Simulation summary

Cu<sub>2</sub>Zn<sub>4</sub>Ni (I4/mmm); r²SCAN; density of states within about 0.2 eV of the Fermi level: 0.284 states/eV per atom
PbSnSi (P3m1), in the SnGeSi lattice; v2-sregTM; density of states within about 0.2 eV of the Fermi level: 0.171 states/eV per atom
Mo<sub>2</sub>W<sub>2</sub>ZrC<sub>5</sub> (P3m1), in the TaW<sub>2</sub>Mo<sub>2</sub>C<sub>5</sub> lattice; GGA-PBEsol; density of states within about 0.2 eV of the Fermi level: 0.363 states/eV per atom
Ru<sub>3</sub>Ti<sub>2</sub> (I4/mmm); r2SCAN-L; density of states within about 0.2 eV of the Fermi level: 0.752 states/eV per atom
BaAgO2 (Cmcm); r²SCAN; density of states within about 0.2 eV of the Fermi level: 0.758 states/eV per atom
LaZnPN (R3m); SOGGA; density of states within about 0.2 eV of the Fermi level: 0.917 states/eV per atom; mean Fermi velocity: 2.518 10⁵ m/s
HfTiMoCu (F-43m); AM05; density of states within about 0.2 eV of the Fermi level: 0.750 states/eV per atom; mean Fermi velocity: 3.761 10⁵ m/s
RuRh3Ga4 (P4/mmm); revTPSS; density of states within about 0.2 eV of the Fermi level: 0.262 states/eV per atom
A15 AuTa<sub>3</sub> (Pm-3n), under biaxial strain of +1% in the (001) plane; HSE; density of states within about 0.2 eV of the Fermi level: 1.070 states/eV per atom; energy relative to the unstrained cell: 4.864 meV/atom; mean in-plane stress, positive in tension: 4.491 GPa
HfYN<sub>2</sub> (R-3m); HSE; density of states within about 0.2 eV of the Fermi level: 0.184 states/eV per atom; mean Fermi velocity: 10.34 10⁵ m/s
MoSi2-type Ti2Zn (I4/mmm); r2SCAN+SOC; density of states within about 0.2 eV of the Fermi level: 0.839 states/eV per atom; mean Fermi velocity: 3.048 10⁵ m/s
GaCuAuLa (R3m), in the LaNiCuGa lattice; GGA-PBEsol; density of states within about 0.2 eV of the Fermi level: 0.666 states/eV per atom; mean Fermi velocity: 4.078 10⁵ m/s; Drude plasma energy (mean over directions): 4.706 eV; Drude plasma energy (in the basal plane): 5.324 eV; Drude plasma energy (along c): 3.121 eV; resistivity times mean free path, ρλ (mean over directions): 12.01 10⁻¹⁶ Ω m²
Co<sub>3</sub>ZnGe<sub>2</sub> (P6/mmm); HSE; density of states within about 0.2 eV of the Fermi level: 0.196 states/eV per atom; spin polarisation near the Fermi level: -17.44 %; largest spin moment on one atom: 1.492 μB
NbTe<sub>2</sub> (niobium ditelluride) (R3m); LDA (VWN); density of states within about 0.2 eV of the Fermi level: 0.975 states/eV per atom; mean Fermi velocity: 2.469 10⁵ m/s
Ti<sub>4</sub>N (Pm-3m); GGA-PBEsol; density of states within about 0.2 eV of the Fermi level: 0.937 states/eV per atom; shear modulus (Hill average): 89.99 GPa; Young's modulus (Hill average): 229.4 GPa; elastic constant C11: 281.1 GPa; elastic constant C12: 114.0 GPa; elastic constant C44: 94.58 GPa
Ni<sub>5</sub>Cr (Cmmm); optB88-vdW; density of states within about 0.2 eV of the Fermi level: 1.566 states/eV per atom; spin polarisation near the Fermi level: 32.90 %; largest spin moment on one atom: 1.722 μB